Simulation summary

Formula  Symmetry  System  Functional  Remark  Result
YIn3O6  R3  on the lattice of BiIn3O6  GGA-PBEsol  -  electron effective mass m* 0.24 m_e
BiZnBa₂Sb  Ima2  +1.2% biaxial strain in the (100) plane  GGA-PBE  doubtful: the gap is so narrow that the bands may be inverted  hole effective mass (harmonic mean over directions) 0.195 m_e
Al₃InN₃As  P3m1  +3% biaxial strain in the (0001) plane, other dimensions held  GGA-PBEsol  -  mean distance to the closest neighbouring atom 2.028 Å; shortest bond length from In to its first coordination sphere 2.159 Å; distance from In to its farthest first-shell neighbor 2.247 Å
HgPNI₂  Amm2  at 1 GPa  optB88-vdW  doubtful  hole effective mass (harmonic mean over directions) 1.040 m_e
Zn₂HfGe  P4/mmm  -  GGA-PBEsol  -  bulk modulus 116 GPa
TiSnPb₂O₆  P4mm  -1% uniaxial strain along [100]  GLLB-SC  -  calculated band gap Eg 3.81 eV
Ag₂Pt₃Ru₅  Cmmm  -  r²SCAN  -  calculated band gap Eg 0.00 eV
YZrS2  R-3m  -  GGA-PBE  -  unit-cell parameter a 3.806 Å; length of lattice vector c 18.54 Å; calculated density 5.233 g/cm³; mean distance to the closest neighbouring atom 2.667 Å; shortest bond length from Y to its first coordination sphere 2.726 Å; distance from Y to its farthest first-shell neighbor 2.726 Å
Al2SeS  P-6m2  +3% biaxial strain in the (0001) plane  PBEsol+D3(BJ)  -  V/N 22.8 Å³ per atom
Mo₃TiGe₈  Pm  -2% uniaxial strain along [100]  GGA-PBEsol  -  distance from Mo to its farthest first-shell neighbor 2.890 Å; average lateral strain 0.536 %
Co₄WNb  P6̄m2  -  r²SCAN  -  V/N 12.1 Å³ per atom
RuPt₂CoSi₄  Pm  at 1.5 GPa  GGA-PBEsol  -  V/N 13.5 Å³ per atom